Relaxed structures from a DFT study of these cases:
- a 2-atom Co cluster on β-Si3N4(10-10) with 4.5 NH2 and 4.5 NH per nm²
- a single Co adatom on β-Si3N4(10-10) with 4.5 NH2 and 4.5 NH per nm²
- a 3-atom Co cluster on β-Si3N4(10-10) with 4.5 NH2 and 4.5 NH per nm²
- a 4-atom Co cluster on β-Si3N4(10-10) with 4.5 NH2 and 4.5 NH per nm²
- a 5-atom Co cluster on β-Si3N4(10-10) with 4.5 NH2 and 4.5 NH per nm²
- a 6-atom Co cluster on β-Si3N4(10-10) with 4.5 NH2 and 4.5 NH per nm²

They can include metastable forms and reference structures, such as a clean host or a free molecule. Learned potentials proposed many of the starting structures, and made any amorphous part.

A slab (Co2H30N54Si36, net moment 4 μB), relaxed in PBEsol with the first 48 atoms held:
122
Lattice="11.5584 0 0 -1.5723 11.451 0 0 0 27.6" pbc="T T F"
H 10.956 0.417 2
H 8.768 2.326 2
H 6.58 4.234 2
H 4.391 6.142 2
H 2.203 8.051 2
H 0.014 9.96 2
H 4.838 0.961 3.159
H 2.649 2.87 3.159
H 0.461 4.778 3.159
H 9.831 6.686 3.159
H 7.642 8.595 3.159
H 5.454 10.504 3.159
Si 10.872 0.317 3.477
Si 8.683 2.225 3.477
Si 6.495 4.134 3.477
Si 4.306 6.042 3.477
Si 2.118 7.951 3.477
Si -0.071 9.859 3.477
N 5.232 0.477 3.956
N 9.247 0.663 3.975
N 3.044 2.386 3.956
N 7.058 2.571 3.975
N 0.855 4.294 3.956
N 4.87 4.48 3.975
N 10.225 6.203 3.956
N 2.681 6.388 3.975
N 8.037 8.111 3.956
N 0.493 8.297 3.975
N 5.848 10.02 3.956
N 9.863 10.205 3.975
N 0.355 1.511 4.179
N 9.725 3.42 4.179
N 7.536 5.328 4.179
N 5.348 7.237 4.179
N 3.159 9.145 4.179
N 0.971 11.054 4.179
Si 1.998 1.186 4.629
Si -0.19 3.095 4.629
Si 9.18 5.004 4.629
Si 6.991 6.912 4.629
Si 4.803 8.82 4.629
Si 2.614 10.729 4.629
Si 6.138 1.516 4.997
Si 3.95 3.425 4.997
Si 1.761 5.333 4.997
Si -0.427 7.242 4.997
Si 8.943 9.15 4.997
Si 6.754 11.059 4.997
N 7.259 0.604 5.942
N 5.071 2.511 5.942
N 2.876 4.411 5.956
N 0.688 6.321 5.959
N 10.057 8.234 5.957
N 7.87 10.143 5.952
N 2.118 1.29 6.363
N -0.092 3.175 6.362
N 9.28 5.073 6.363
N 7.111 6.991 6.364
N 4.939 8.926 6.364
N 2.773 10.869 6.372
Si 3.232 0.35 7.322
Si 1.036 2.261 7.318
Si 10.406 4.164 7.324
Si 8.226 6.07 7.329
Si 6.043 7.982 7.319
Si 3.849 9.895 7.324
Si 7.402 0.748 7.66
Si 5.201 2.673 7.66
Si 3.005 4.559 7.685
Si 0.811 6.463 7.695
Si 10.183 8.371 7.693
Si 7.999 10.281 7.681
N 9.021 0.413 8.144
N 6.829 2.314 8.109
N 4.646 4.232 8.146
N 2.442 6.114 8.191
N 0.252 8.032 8.183
N 9.618 9.946 8.178
N 2 3.296 8.32
N -0.227 5.233 8.302
N 9.111 7.171 8.313
N 2.948 8.833 8.333
N 6.912 9.094 8.331
N 0.745 10.758 8.341
N 0.154 1.24 8.405
N 4.136 1.455 8.36
N 9.53 3.151 8.439
N 7.355 5.045 8.437
N 5.156 6.948 8.386
N 4.806 10.951 8.365
Si 10.086 1.561 8.901
H 3.424 1.99 8.892
Si 7.885 3.452 8.896
Si 5.717 5.382 8.91
Si 3.528 7.288 8.884
Si 1.343 9.208 8.886
H 5.453 10.32 8.882
Si -0.857 11.108 8.891
H 7.275 8.648 9.176
H 1.637 3.45 9.26
H -0.299 5.117 9.31
H 9.3 6.85 9.261
Co 5.13 0.335 9.727
N 10.03 1.242 10.599
N 7.751 3.06 10.566
N 5.618 5.131 10.604
N 3.485 7.083 10.599
N 1.315 8.94 10.588
N -0.849 10.856 10.594
H 6.789 2.924 10.897
H 2.565 7.406 10.947
H 9.093 1.447 10.971
H 4.737 5.492 11
H 0.378 9.139 10.965
H 9.825 11.143 11.031
H 10.719 1.759 11.15
H 4.184 7.669 11.069
H 1.972 9.608 11.052
H -0.051 11.285 11.078
H 8.264 3.632 11.238
H 6.409 5.459 11.157
Co 4.835 0.081 11.689

A slab (Co2H30N54Si36, net moment 4 μB), relaxed in rev-vdW-DF2 with the first 48 atoms held:
122
Lattice="11.5584 0 0 -1.5723 11.451 0 0 0 27.6" pbc="T T F"
H 10.956 0.417 2
H 8.768 2.326 2
H 6.58 4.234 2
H 4.391 6.142 2
H 2.203 8.051 2
H 0.014 9.96 2
H 4.838 0.961 3.159
H 2.649 2.87 3.159
H 0.461 4.778 3.159
H 9.831 6.686 3.159
H 7.642 8.595 3.159
H 5.454 10.504 3.159
Si 10.872 0.317 3.477
Si 8.683 2.225 3.477
Si 6.495 4.134 3.477
Si 4.306 6.042 3.477
Si 2.118 7.951 3.477
Si -0.071 9.859 3.477
N 5.232 0.477 3.956
N 9.247 0.663 3.975
N 3.044 2.386 3.956
N 7.058 2.571 3.975
N 0.855 4.294 3.956
N 4.87 4.48 3.975
N 10.225 6.203 3.956
N 2.681 6.388 3.975
N 8.037 8.111 3.956
N 0.493 8.297 3.975
N 5.848 10.02 3.956
N 9.863 10.205 3.975
N 0.355 1.511 4.179
N 9.725 3.42 4.179
N 7.536 5.328 4.179
N 5.348 7.237 4.179
N 3.159 9.145 4.179
N 0.971 11.054 4.179
Si 1.998 1.186 4.629
Si -0.19 3.095 4.629
Si 9.18 5.004 4.629
Si 6.991 6.912 4.629
Si 4.803 8.82 4.629
Si 2.614 10.729 4.629
Si 6.138 1.516 4.997
Si 3.95 3.425 4.997
Si 1.761 5.333 4.997
Si -0.427 7.242 4.997
Si 8.943 9.15 4.997
Si 6.754 11.059 4.997
N 7.255 0.6 5.945
N 5.067 2.507 5.947
N 2.874 4.408 5.959
N 0.686 6.319 5.961
N 10.055 8.232 5.96
N 7.867 10.141 5.956
N 2.115 1.289 6.369
N -0.093 3.174 6.366
N 9.279 5.074 6.367
N 7.108 6.989 6.367
N 4.936 8.922 6.369
N 2.768 10.865 6.378
Si 3.23 0.354 7.33
Si 1.036 2.264 7.329
Si 10.407 4.166 7.334
Si 8.227 6.072 7.337
Si 6.044 7.981 7.329
Si 3.851 9.895 7.33
Si 7.406 0.756 7.665
Si 5.205 2.678 7.668
Si 3.008 4.565 7.692
Si 0.816 6.468 7.698
Si 10.188 8.377 7.697
Si 8.005 10.286 7.687
N 9.026 0.42 8.149
N 6.837 2.326 8.11
N 4.651 4.238 8.155
N 2.45 6.127 8.191
N 0.261 8.041 8.181
N 9.628 9.955 8.182
N 1.995 3.31 8.322
N -0.223 5.239 8.308
N 9.121 7.173 8.316
N 6.922 9.094 8.333
N 0.161 1.248 8.432
N 4.154 1.445 8.369
N 5.163 6.957 8.415
N 2.959 8.849 8.369
N 0.76 10.772 8.378
N 4.797 10.966 8.371
N 9.538 3.159 8.461
N 7.361 5.055 8.458
Si 10.088 1.566 8.922
Si 7.889 3.459 8.913
Si 5.721 5.386 8.931
Si 3.532 7.294 8.907
Si 1.344 9.208 8.906
H 5.417 10.35 8.924
Si -0.851 11.114 8.914
H 3.48 1.932 8.977
H 7.229 8.689 9.218
H 1.663 3.435 9.278
H -0.297 5.128 9.318
H 9.267 6.887 9.283
Co 5.165 0.362 9.835
N 10.023 1.227 10.618
N 7.753 3.057 10.582
N 5.63 5.11 10.625
N 3.483 7.056 10.62
N 1.3 8.913 10.606
N -0.857 10.842 10.617
H 6.799 2.905 10.923
H 9.088 1.396 11.001
H 4.745 5.407 11.045
H 2.569 7.348 10.99
H 0.363 9.065 10.991
H 4.192 7.604 11.117
H 1.95 9.545 11.111
H 9.815 11.092 11.062
H -0.071 11.258 11.126
H 10.707 1.728 11.189
H 6.414 5.428 11.192
H 8.277 3.607 11.263
Co 4.915 0.129 11.821

A slab (Co3H30N54Si36, net moment 5 μB), relaxed in r2SCAN+rVV10 with the first 48 atoms held:
123
Lattice="11.5584 0 0 -1.5723 11.451 0 0 0 27.6" pbc="T T F"
H 10.956 0.417 2
H 8.768 2.326 2
H 6.58 4.234 2
H 4.391 6.142 2
H 2.203 8.051 2
H 0.014 9.96 2
H 4.838 0.961 3.159
H 2.649 2.87 3.159
H 0.461 4.778 3.159
H 9.831 6.686 3.159
H 7.642 8.595 3.159
H 5.454 10.504 3.159
Si 10.872 0.317 3.477
Si 8.683 2.225 3.477
Si 6.495 4.134 3.477
Si 4.306 6.042 3.477
Si 2.118 7.951 3.477
Si -0.071 9.859 3.477
N 5.232 0.477 3.956
N 9.247 0.663 3.975
N 3.044 2.386 3.956
N 7.058 2.571 3.975
N 0.855 4.294 3.956
N 4.87 4.48 3.975
N 10.225 6.203 3.956
N 2.681 6.388 3.975
N 8.037 8.111 3.956
N 0.493 8.297 3.975
N 5.848 10.02 3.956
N 9.863 10.205 3.975
N 0.355 1.511 4.179
N 9.725 3.42 4.179
N 7.536 5.328 4.179
N 5.348 7.237 4.179
N 3.159 9.145 4.179
N 0.971 11.054 4.179
Si 1.998 1.186 4.629
Si -0.19 3.095 4.629
Si 9.18 5.004 4.629
Si 6.991 6.912 4.629
Si 4.803 8.82 4.629
Si 2.614 10.729 4.629
Si 6.138 1.516 4.997
Si 3.95 3.425 4.997
Si 1.761 5.333 4.997
Si -0.427 7.242 4.997
Si 8.943 9.15 4.997
Si 6.754 11.059 4.997
N 5.062 2.503 5.942
N 2.876 4.417 5.937
N 0.702 6.329 5.938
N 10.047 8.225 5.943
N 7.252 0.599 5.951
N 7.871 10.143 5.952
N 2.128 1.286 6.367
N -0.045 3.215 6.364
N 9.277 5.089 6.353
N 7.098 6.994 6.354
N 4.911 8.899 6.358
N 2.729 10.811 6.359
Si 3.243 0.351 7.315
Si 1.053 2.274 7.317
Si 10.401 4.163 7.291
Si 8.218 6.08 7.31
Si 6.041 7.986 7.308
Si 3.849 9.89 7.311
Si 7.378 0.734 7.681
Si 5.197 2.638 7.664
Si 3.027 4.562 7.65
Si 0.818 6.484 7.662
Si 10.17 8.374 7.664
Si 7.993 10.283 7.682
N 4.647 4.22 8.101
N 2.465 6.129 8.133
N 0.259 8.06 8.079
N 9.011 0.405 8.165
N 6.821 2.313 8.156
N 9.631 9.946 8.166
N 0.157 1.224 8.348
N 4.124 1.452 8.304
N 9.515 3.133 8.348
N 1.964 3.361 8.345
N -0.241 5.254 8.272
N 9.154 7.143 8.281
N 6.949 9.066 8.28
N 4.744 10.98 8.29
N 7.337 5.056 8.394
N 5.163 6.955 8.389
N 2.953 8.854 8.379
N 0.786 10.769 8.398
Si 5.7 5.367 8.848
Si 1.325 9.181 8.84
Si 10.095 1.573 8.861
Si 7.9 3.474 8.866
Si 3.536 7.297 8.889
Si -0.85 11.115 8.86
H 2.494 2.798 9.007
H 10.757 5.63 9.039
H 4.414 1.063 9.192
H 4.908 10.677 9.24
H 9.021 7.103 9.284
H 6.974 8.871 9.271
Co 1.1 4.738 9.819
N 5.569 4.988 10.522
N 10.091 1.327 10.562
N 7.904 3.216 10.565
N 3.556 7.242 10.6
N 1.152 8.839 10.564
N -0.851 10.899 10.575
H 4.635 4.825 10.881
Co 0.691 6.848 10.898
H 1.35 0.097 11.041
H 9.187 1.53 10.975
H 10.79 1.891 11.041
H 7.018 3.442 10.999
H 4.466 7.125 11.018
H 0.398 9.419 10.953
H 9.786 11.063 10.97
H 8.654 3.684 11.061
H 2.872 6.642 11.077
H 2.014 8.963 11.089
H 6.126 5.491 11.199
Co 0.945 4.919 12.021

A slab (Co3H30N54Si36, net moment 5 μB), relaxed in r2SCAN+rVV10 with the first 48 atoms held:
123
Lattice="11.5584 0 0 -1.5723 11.451 0 0 0 27.6" pbc="T T F"
H 10.956 0.417 2
H 8.768 2.326 2
H 6.58 4.234 2
H 4.391 6.142 2
H 2.203 8.051 2
H 0.014 9.96 2
H 4.838 0.961 3.159
H 2.649 2.87 3.159
H 0.461 4.778 3.159
H 9.831 6.686 3.159
H 7.642 8.595 3.159
H 5.454 10.504 3.159
Si 10.872 0.317 3.477
Si 8.683 2.225 3.477
Si 6.495 4.134 3.477
Si 4.306 6.042 3.477
Si 2.118 7.951 3.477
Si -0.071 9.859 3.477
N 5.232 0.477 3.956
N 9.247 0.663 3.975
N 3.044 2.386 3.956
N 7.058 2.571 3.975
N 0.855 4.294 3.956
N 4.87 4.48 3.975
N 10.225 6.203 3.956
N 2.681 6.388 3.975
N 8.037 8.111 3.956
N 0.493 8.297 3.975
N 5.848 10.02 3.956
N 9.863 10.205 3.975
N 0.355 1.511 4.179
N 9.725 3.42 4.179
N 7.536 5.328 4.179
N 5.348 7.237 4.179
N 3.159 9.145 4.179
N 0.971 11.054 4.179
Si 1.998 1.186 4.629
Si -0.19 3.095 4.629
Si 9.18 5.004 4.629
Si 6.991 6.912 4.629
Si 4.803 8.82 4.629
Si 2.614 10.729 4.629
Si 6.138 1.516 4.997
Si 3.95 3.425 4.997
Si 1.761 5.333 4.997
Si -0.427 7.242 4.997
Si 8.943 9.15 4.997
Si 6.754 11.059 4.997
N 5.062 2.501 5.95
N 2.874 4.415 5.949
N 0.684 6.317 5.941
N 10.054 8.227 5.931
N 7.867 10.141 5.94
N 7.255 0.594 5.951
N 2.101 1.261 6.36
N -0.073 3.18 6.356
N 9.308 5.099 6.353
N 7.135 7.043 6.364
N 4.917 8.926 6.362
N 2.714 10.814 6.359
Si 3.228 0.351 7.316
Si 1.049 2.266 7.31
Si 10.422 4.174 7.304
Si 8.226 6.073 7.298
Si 6.034 7.99 7.307
Si 3.836 9.898 7.314
Si 10.197 8.381 7.649
Si 7.377 0.739 7.678
Si 5.189 2.647 7.677
Si 3.003 4.56 7.678
Si 0.82 6.462 7.663
Si 8.012 10.296 7.659
N 9.667 9.982 8.033
N 0.265 8.043 8.096
N 9.018 0.401 8.166
N 6.823 2.305 8.161
N 4.632 4.218 8.158
N 2.445 6.137 8.159
N 4.155 1.421 8.283
N 1.948 3.352 8.285
N 7.326 5.035 8.333
N -0.251 5.271 8.292
N 5.135 6.955 8.348
N 9.141 7.158 8.308
N 6.97 9.061 8.34
N 4.793 10.943 8.297
N 0.161 1.246 8.401
N 9.527 3.145 8.366
N 2.95 8.882 8.399
N 0.781 10.783 8.426
Si -0.864 11.112 8.835
Si 10.082 1.582 8.858
Si 7.897 3.479 8.861
Si 5.711 5.388 8.86
Si 3.522 7.301 8.877
Si 1.313 9.181 8.863
H 9.677 6.626 8.994
H 6.32 9.534 8.969
H -0.024 4.929 9.216
H 4.466 11.062 9.246
H 4.047 1.346 9.284
H 2.045 3.104 9.259
Co 7.999 8.008 9.87
N 1.153 8.825 10.53
N 10.069 1.4 10.578
N 7.849 3.245 10.561
N 5.686 5.127 10.555
N 3.532 7.06 10.574
N -1.034 10.912 10.583
H 0.205 8.588 10.849
H 11.446 0.186 10.931
H 6.947 3.539 10.932
H 9.136 1.34 10.971
H 4.768 5.295 10.955
H 6.351 5.744 11.034
H 2.667 7.321 11.03
H 10.528 2.168 11.057
H 8.554 3.772 11.065
H 4.327 7.458 11.064
Co 9.405 9.315 11.067
H -0.151 10.946 11.084
H 1.665 9.335 11.236
Co 8.112 7.809 12.097

A slab (Co3H30N54Si36, net moment 5 μB), relaxed in r2SCAN+rVV10 with the first 48 atoms held:
123
Lattice="11.5584 0 0 -1.5723 11.451 0 0 0 27.6" pbc="T T F"
H 10.956 0.417 2
H 8.768 2.326 2
H 6.58 4.234 2
H 4.391 6.142 2
H 2.203 8.051 2
H 0.014 9.96 2
H 4.838 0.961 3.159
H 2.649 2.87 3.159
H 0.461 4.778 3.159
H 9.831 6.686 3.159
H 7.642 8.595 3.159
H 5.454 10.504 3.159
Si 10.872 0.317 3.477
Si 8.683 2.225 3.477
Si 6.495 4.134 3.477
Si 4.306 6.042 3.477
Si 2.118 7.951 3.477
Si -0.071 9.859 3.477
N 5.232 0.477 3.956
N 9.247 0.663 3.975
N 3.044 2.386 3.956
N 7.058 2.571 3.975
N 0.855 4.294 3.956
N 4.87 4.48 3.975
N 10.225 6.203 3.956
N 2.681 6.388 3.975
N 8.037 8.111 3.956
N 0.493 8.297 3.975
N 5.848 10.02 3.956
N 9.863 10.205 3.975
N 0.355 1.511 4.179
N 9.725 3.42 4.179
N 7.536 5.328 4.179
N 5.348 7.237 4.179
N 3.159 9.145 4.179
N 0.971 11.054 4.179
Si 1.998 1.186 4.629
Si -0.19 3.095 4.629
Si 9.18 5.004 4.629
Si 6.991 6.912 4.629
Si 4.803 8.82 4.629
Si 2.614 10.729 4.629
Si 6.138 1.516 4.997
Si 3.95 3.425 4.997
Si 1.761 5.333 4.997
Si -0.427 7.242 4.997
Si 8.943 9.15 4.997
Si 6.754 11.059 4.997
N 7.255 0.584 5.928
N 5.058 2.504 5.926
N 2.869 4.41 5.945
N 10.062 8.235 5.944
N 7.868 10.135 5.938
N 0.689 6.326 5.953
N 2.12 1.297 6.369
N -0.104 3.174 6.363
N 9.278 5.081 6.355
N 7.104 6.998 6.36
N 4.923 8.918 6.366
N 2.759 10.865 6.375
Si 3.263 0.395 7.328
Si 1.035 2.274 7.309
Si 10.375 4.157 7.324
Si 8.204 6.05 7.319
Si 6.041 7.987 7.313
Si 3.869 9.926 7.32
Si 7.428 0.775 7.644
Si 5.244 2.7 7.636
Si 2.995 4.564 7.664
Si 0.807 6.457 7.678
Si 10.178 8.348 7.665
Si 8.001 10.266 7.654
N 6.906 2.38 7.961
N 9.061 0.395 8.113
N 4.63 4.25 8.106
N 9.631 9.926 8.133
N 2.441 6.132 8.163
N 0.252 8.035 8.174
N 4.189 1.478 8.343
N 1.977 3.326 8.3
N -0.237 5.242 8.28
N 9.125 7.149 8.295
N 6.941 9.077 8.302
N 4.79 11.006 8.32
N 0.155 1.246 8.402
N 9.518 3.16 8.437
N 7.319 5.052 8.397
N 5.151 6.966 8.4
N 2.958 8.881 8.371
N 0.765 10.802 8.376
Si 10.057 1.602 8.829
Si 5.712 5.372 8.834
Si 1.329 9.222 8.841
Si -0.881 11.112 8.819
Si 3.52 7.303 8.856
H 3.542 1.945 8.974
H 5.268 10.488 9.051
H 1.593 3.502 9.218
Si 7.88 3.493 9.152
H 9.423 6.737 9.169
H 7.281 8.642 9.15
H -0.337 5.138 9.28
Co 5.998 1.368 9.681
N -1.138 10.901 10.528
N 9.91 1.472 10.597
N 5.576 5.14 10.594
N 3.464 7.06 10.57
N 1.287 8.973 10.556
N 8.363 4.4 10.742
H 8.376 5.416 10.721
Co 7.923 1.587 10.85
H 10.074 10.002 10.827
H 10.388 0.623 10.917
Co 6.511 3.375 10.933
H 4.605 5.287 10.872
H 2.561 7.34 10.943
H 10.398 2.246 11.045
H 0.376 8.956 10.985
H 6.103 5.851 11.1
H 4.166 7.599 11.068
H 1.89 9.586 11.093
H -0.444 11.245 11.177
H 9.093 4.064 11.356

A slab (Co3H30N54Si36, net moment 5 μB), relaxed in r2SCAN+rVV10 with the first 48 atoms held:
123
Lattice="11.5584 0 0 -1.5723 11.451 0 0 0 27.6" pbc="T T F"
H 10.956 0.417 2
H 8.768 2.326 2
H 6.58 4.234 2
H 4.391 6.142 2
H 2.203 8.051 2
H 0.014 9.96 2
H 4.838 0.961 3.159
H 2.649 2.87 3.159
H 0.461 4.778 3.159
H 9.831 6.686 3.159
H 7.642 8.595 3.159
H 5.454 10.504 3.159
Si 10.872 0.317 3.477
Si 8.683 2.225 3.477
Si 6.495 4.134 3.477
Si 4.306 6.042 3.477
Si 2.118 7.951 3.477
Si -0.071 9.859 3.477
N 5.232 0.477 3.956
N 9.247 0.663 3.975
N 3.044 2.386 3.956
N 7.058 2.571 3.975
N 0.855 4.294 3.956
N 4.87 4.48 3.975
N 10.225 6.203 3.956
N 2.681 6.388 3.975
N 8.037 8.111 3.956
N 0.493 8.297 3.975
N 5.848 10.02 3.956
N 9.863 10.205 3.975
N 0.355 1.511 4.179
N 9.725 3.42 4.179
N 7.536 5.328 4.179
N 5.348 7.237 4.179
N 3.159 9.145 4.179
N 0.971 11.054 4.179
Si 1.998 1.186 4.629
Si -0.19 3.095 4.629
Si 9.18 5.004 4.629
Si 6.991 6.912 4.629
Si 4.803 8.82 4.629
Si 2.614 10.729 4.629
Si 6.138 1.516 4.997
Si 3.95 3.425 4.997
Si 1.761 5.333 4.997
Si -0.427 7.242 4.997
Si 8.943 9.15 4.997
Si 6.754 11.059 4.997
N 5.066 2.509 5.949
N 2.872 4.406 5.938
N 0.689 6.323 5.929
N 7.859 10.134 5.941
N 7.252 0.599 5.952
N 10.069 8.235 5.954
N 2.113 1.272 6.36
N -0.067 3.189 6.361
N 9.316 5.125 6.364
N 7.086 6.999 6.358
N 4.91 8.904 6.355
N 2.721 10.812 6.36
Si 3.243 0.368 7.313
Si 1.053 2.269 7.314
Si 10.42 4.182 7.31
Si 8.218 6.084 7.304
Si 6.034 7.997 7.315
Si 3.854 9.899 7.308
Si 0.857 6.462 7.639
Si 7.38 0.747 7.68
Si 5.202 2.656 7.676
Si 3.018 4.546 7.655
Si 10.191 8.402 7.697
Si 7.991 10.295 7.659
N 4.644 4.233 8.146
N 2.481 6.128 8.078
N 0.315 8.049 8.096
N 9.636 9.992 8.089
N 9.016 0.413 8.158
N 6.831 2.324 8.165
N 4.144 1.452 8.29
N 1.953 3.359 8.295
N -0.199 5.255 8.305
N 9.132 7.169 8.292
N 6.972 9.064 8.28
N 4.761 10.982 8.283
N 0.17 1.249 8.405
N 9.527 3.147 8.36
N 7.329 5.06 8.371
N 5.153 6.987 8.423
N 2.975 8.868 8.391
N 0.781 10.803 8.415
Si 3.503 7.28 8.844
Si 10.088 1.583 8.86
Si 7.908 3.496 8.871
Si 5.71 5.395 8.871
Si 1.343 9.23 8.862
Si -0.866 11.111 8.851
H 0.265 4.728 9.041
H 8.625 7.476 9.118
H 4.327 1.14 9.233
H 2.21 2.991 9.201
H 6.817 9.038 9.279
H 4.809 10.769 9.269
Co -0.854 6.763 9.703
N 3.264 6.93 10.511
N 10.038 1.345 10.572
N 7.89 3.256 10.574
N 5.67 5.128 10.572
N 1.287 9.25 10.614
N -1.032 10.837 10.584
H 2.384 6.52 10.812
H 9.113 1.558 10.939
Co -0.75 8.821 10.93
H 9.617 11.214 10.875
H 6.986 3.47 10.981
H 4.77 5.34 10.985
H 1.608 10.144 10.98
H 10.683 1.955 11.067
H 8.594 3.816 11.052
H 6.394 5.607 11.096
H 1.829 8.519 11.055
H -0.341 11.355 11.127
H 3.745 7.405 11.259
Co -0.838 6.709 11.907

A slab (Co3H30N54Si36, net moment 5 μB), relaxed in r2SCAN+rVV10 with the first 48 atoms held:
123
Lattice="11.5584 0 0 -1.5723 11.451 0 0 0 27.6" pbc="T T F"
H 10.956 0.417 2
H 8.768 2.326 2
H 6.58 4.234 2
H 4.391 6.142 2
H 2.203 8.051 2
H 0.014 9.96 2
H 4.838 0.961 3.159
H 2.649 2.87 3.159
H 0.461 4.778 3.159
H 9.831 6.686 3.159
H 7.642 8.595 3.159
H 5.454 10.504 3.159
Si 10.872 0.317 3.477
Si 8.683 2.225 3.477
Si 6.495 4.134 3.477
Si 4.306 6.042 3.477
Si 2.118 7.951 3.477
Si -0.071 9.859 3.477
N 5.232 0.477 3.956
N 9.247 0.663 3.975
N 3.044 2.386 3.956
N 7.058 2.571 3.975
N 0.855 4.294 3.956
N 4.87 4.48 3.975
N 10.225 6.203 3.956
N 2.681 6.388 3.975
N 8.037 8.111 3.956
N 0.493 8.297 3.975
N 5.848 10.02 3.956
N 9.863 10.205 3.975
N 0.355 1.511 4.179
N 9.725 3.42 4.179
N 7.536 5.328 4.179
N 5.348 7.237 4.179
N 3.159 9.145 4.179
N 0.971 11.054 4.179
Si 1.998 1.186 4.629
Si -0.19 3.095 4.629
Si 9.18 5.004 4.629
Si 6.991 6.912 4.629
Si 4.803 8.82 4.629
Si 2.614 10.729 4.629
Si 6.138 1.516 4.997
Si 3.95 3.425 4.997
Si 1.761 5.333 4.997
Si -0.427 7.242 4.997
Si 8.943 9.15 4.997
Si 6.754 11.059 4.997
N 5.066 2.507 5.931
N 2.873 4.408 5.942
N 0.69 6.325 5.95
N 10.066 8.226 5.948
N 7.252 0.588 5.954
N 7.871 10.14 5.952
N 2.719 10.81 6.345
N 2.124 1.316 6.358
N -0.073 3.212 6.365
N 9.277 5.108 6.359
N 7.083 7 6.362
N 4.904 8.904 6.356
Si 3.23 0.356 7.283
Si 1.039 2.266 7.311
Si 10.391 4.177 7.308
Si 8.205 6.08 7.318
Si 6.02 7.984 7.321
Si 3.84 9.893 7.302
Si 7.36 0.718 7.687
Si 5.19 2.637 7.65
Si 3.007 4.554 7.662
Si 0.81 6.455 7.676
Si 10.172 8.356 7.675
Si 7.981 10.27 7.684
N 6.811 2.302 8.129
N 4.637 4.217 8.097
N 2.444 6.118 8.133
N 9.622 9.927 8.135
N 8.992 0.39 8.199
N 0.246 8.013 8.203
N 0.106 1.222 8.319
N 4.13 1.438 8.259
N -0.216 5.217 8.31
N 9.147 7.129 8.304
N 2.935 8.852 8.346
N 6.951 9.044 8.301
N 0.731 10.747 8.29
N 4.738 10.961 8.294
N 9.487 3.154 8.366
N 1.937 3.348 8.375
N 7.318 5.059 8.409
N 5.133 6.96 8.412
Si 1.33 9.22 8.826
Si -0.878 11.129 8.815
Si 10.062 1.585 8.863
Si 7.857 3.465 8.858
H 1.22 3.883 8.875
Si 5.673 5.37 8.866
Si 3.498 7.297 8.874
H 4.357 1.087 9.214
H -0.703 5.491 9.155
H 8.689 7.376 9.171
H 6.565 9.218 9.219
H 4.498 10.99 9.28
Co 2.83 2.227 9.918
N 7.745 3.099 10.533
N 5.451 5.127 10.55
N 10.169 1.434 10.578
N 3.4 7.203 10.59
N 1.353 9.305 10.576
N -0.943 10.888 10.554
Co 2.577 0.043 10.816
H 4.927 4.294 10.827
H -1.189 9.932 10.812
H 11.452 0.034 10.942
H 6.832 2.801 10.865
H 4.14 6.598 10.948
H 2.249 8.998 10.95
H 10.924 1.993 10.972
H 2.528 6.835 10.951
H 9.304 1.655 11.057
H 0.628 8.817 11.091
H 8.196 3.69 11.217
H 6.217 5.29 11.185
Co 4.008 1.575 11.706
